First-principles data

compound, symmetry, system, functional, remark, result
Ni2Pd2Cu, "I4/mmm, no. 139", (107) surface, r2SCAN, -, surface energy 1.77 J/m2
MnFe2IrB2, "I41md, no. 109", -, r2SCAN, -, formation energy -0.29 eV/atom
HgGa2SnAs4, "I-4, no. 82", (100) surface, r2SCAN+rVV10, -, surface energy 0.74 J/m2
Co2Sc2Se5, Cm, -, r2SCAN+rVV10, -, formation energy -1.20 eV/atom
GaTiN, P4/mmm, -, r2SCAN, -, volume 13.4 Å³/atom
SrInO2(NO2), "P-1, no. 2", -, r2SCAN, -, formation energy -1.66 eV/atom
NaLaAu2As2, "Pnnm, no. 58", (031) surface, r2SCAN+rVV10, -, surface energy 0.85 J/m2
V5Ru3B12, "P-6m2, no. 187", -, r2SCAN, -, bulk modulus 292 GPa
La2MgPtSe5, Pc, -, r2SCAN+rVV10, -, density 6.75 g/cm³; energy above competing phases 46 meV/atom; cohesive energy 5.00 eV/atom
MgReN3, "Cc, no. 9", -, the RPA on the volume (on r2SCAN's orbitals), -, volume by the RPA 16.83 Å³ per atom
Ca2RuIn, "Pmma, no. 51", -, r2SCAN, -, formation energy -0.16 eV/atom
KTmAgO2, R3m, -, r2SCAN, -, density 6.34 g/cm³; energy above competing phases 312 meV/atom; states at Fermi level 0.09 per eV per atom
ordered Cd0.75Zn0.25O, "R-3m, no. 166", -, r2SCAN, -, shear modulus 49 GPa; Young's modulus 134 GPa
Zn11Sn3Ge4Sb2Te10, "P3m1, no. 156", -, HSE06, -, calculated band gap 0.00 eV
Ag3HgGaTe4, "P-43m, no. 215", -, r2SCAN+rVV10, -, density 6.94 g/cm³; energy above competing phases 169 meV/atom; cohesive energy 2.62 eV/atom; states at Fermi level 0.59 per eV per atom
Rb2PdCr2Te4, Fddd, -, a test of r2SCAN+rVV10's magnetic order (no splitting calculated), not an altermagnet, mean altermagnetic splitting in HSE06 0.000 eV